DFT results

With PBEsol ΔSCF on r2SCAN+rVV10 geometries, we obtain for a C atom (in C6H16HfN2; bonded to 3 H and N; one of 2 alike) of the adsorbed product of the step O-H* + O-Hf(NEtMe)3* → (O)2Hf(NEtMe)2* + HNEtMe (earlier: Hf(NEtMe)4 binds at O-H and loses NEtMe as HNEtMe) on amorphous SiO2 surface with OH at an areal density of 4.1 nm⁻² (coverage 0.69 × 10¹⁴ cm⁻²) (remark: its lab check passed, but had no case like this; one small patch, and a learned potential made the glass; the surface is metastable, as it has a lower form; the product may have lower forms) a C 1s binding energy (referenced to the vacuum level of the adsorbate-free surface, calibrated to one measured line) of 290.89 eV.
Calculations on a C atom (in CH3O; bonded to 3 H and O) of reacted MeOH (split into CH3O (on Al) and H (on N)) on clean AlN(10-10) surface (coverage 1.08 × 10¹⁴ cm⁻²) with HSE06 ΔSCF on r2SCAN+rVV10 geometries (remark: its lab check passed, but had no case like this; other products may be lower) yield a C 1s binding energy (referenced to the vacuum level of the adsorbate-free surface, calibrated to one measured line) of 290.40 eV.
With PBEsol ΔSCF on r2SCAN+rVV10 geometries, we obtain for a C atom (in C2H6NSn; bonded to 3 H and N, and to Ti of the surface) of reacted Sn(NMe2)4 (split into C2H6NSn (on Si and Ti), 2 × C2H6N (on Ti) and C2H6N (on Si)) on bare TiSi2 (001) substrate (C54 phase) (coverage 0.64 × 10¹⁴ cm⁻²) (remark: its lab check passed, but had no case like this; the thin slab distorts; the surface is metastable, as it has a lower form; other products may be lower) an E_B(C 1s) (E_F = 0, calibrated to one experimental line) of 285.73 eV.
Calculations on a C atom (bonded to 3 H and N; 1.9 Å above the adsorbate-free surface's top heavy atom; one of 7 alike) of intact adsorbed Sn(NMe2)4 on Ru(0001), with a quarter layer of O in hcp hollows (2×2) (coverage 0.99 per nm²) with RPBE ΔSCF on r2SCAN+rVV10 geometries (remark: its lab check passed, but had no case like this; at best metastable, as a reacted form is lower; a bond of the surface opens) yield an E_B(C 1s) (E_F = 0, calibrated to one experimental line) of 284.44 eV.